Computed values

* Co6Zn2N (#225): r2SCAN meta-GGA crystallographic density Dx 8.60 g cm⁻³, energy relative to competing phases 80 meV/atom, cohesion energy 3.97 eV per atom, DOS at the Fermi level 0.74 per eV per atom
* Ba2La2Bi3 (#199): r2SCAN+rVV10 crystallographic density Dx 7.45 g cm⁻³, energy relative to competing phases 50 meV/atom, cohesion energy 4.10 eV per atom, DOS at the Fermi level 0.47 per eV per atom
* Cs2Ge2SiO7 (#5): r2SCAN+rVV10 crystallographic density Dx 3.91 g cm⁻³, energy relative to competing phases 77 meV/atom, cohesion energy 5.06 eV per atom
* Sc4RuPd3 (#123): r2SCAN meta-GGA crystallographic density Dx 7.14 g cm⁻³, energy relative to competing phases 6 meV/atom, cohesion energy 5.21 eV per atom, DOS at the Fermi level 0.46 per eV per atom
* Zr2SnO6 (#136): r2SCAN meta-GGA crystallographic density Dx 5.80 g cm⁻³, energy relative to competing phases 66 meV/atom, cohesion energy 6.57 eV per atom
* CuCrO2 (#194): r2SCAN+U crystallographic density Dx 5.60 g cm⁻³, energy relative to competing phases -59 meV/atom
* RePt6Ge (#225): r2SCAN meta-GGA crystallographic density Dx 19.50 g cm⁻³, cohesion energy 5.73 eV per atom, DOS at the Fermi level 0.836 per eV per atom
* Ba2HfS5 (#3): r2SCAN+rVV10 crystallographic density Dx 4.73 g cm⁻³, energy relative to competing phases 64 meV/atom, cohesion energy 5.25 eV per atom
* CsSc2ThAsTe3 (#160): r2SCAN meta-GGA crystallographic density Dx 6.12 g cm⁻³, energy relative to competing phases 23 meV/atom, cohesion energy 4.51 eV per atom, DOS at the Fermi level 0.42 per eV per atom
* TlPbSbO6 (P312): r2SCAN meta-GGA crystallographic density Dx 8.66 g cm⁻³, energy relative to competing phases 56 meV/atom, cohesion energy 3.82 eV per atom, DOS at the Fermi level 0.01 per eV per atom
* PaBO4 (#88): r2SCAN meta-GGA crystallographic density Dx 8.48 g cm⁻³, energy relative to competing phases 149 meV/atom, cohesion energy 7.14 eV per atom
* ordered Nd2Te0.5Se2.5 (#11): r2SCAN+rVV10 crystallographic density Dx 6.66 g cm⁻³, energy relative to competing phases 0 meV/atom
* Ca2Ru3O8 (#166): r2SCAN meta-GGA crystallographic density Dx 5.18 g cm⁻³, energy relative to competing phases 44 meV/atom, cohesion energy 5.35 eV per atom
* NiPt3 (P-1): r2SCAN meta-GGA crystallographic density Dx 18.49 g cm⁻³, energy relative to competing phases 3 meV/atom, cohesion energy 5.52 eV per atom, DOS at the Fermi level 0.69 per eV per atom
* Ca2OSe (#59): r2SCAN meta-GGA crystallographic density Dx 3.55 g cm⁻³, energy relative to competing phases 53 meV/atom, cohesion energy 5.10 eV per atom
* ZrTi4N6 (#63): r2SCAN meta-GGA crystallographic density Dx 5.48 g cm⁻³, energy relative to competing phases 0 meV/atom, cohesion energy 6.66 eV per atom, DOS at the Fermi level 0.35 per eV per atom